Simulation summary

At the DFT-LDA level, Al2TeSe (space group R3m) shows a calculated direct band gap of 1.108 eV.